Simulation summary

a free-standing (001) film of 6 cation layers cut from monoclinic (P21/c) Hf0.5Zr0.5O2, Hf and Zr in alternate planes, 2×1 cell, bare, doped with 1 Ta for Hf and 1 N for O per 53 Å² cell, dopants in the middle layers by r2SCAN+rVV10 (remark: not checked against measurements) → average effective coordination number of Ta 6.2, average Ta bond length 2.049 angstrom, average Bader charge of Ta 2.87 e, mean number of cations bound to N 4, average N bond length 2.160 angstrom, average Bader charge of N -1.63 e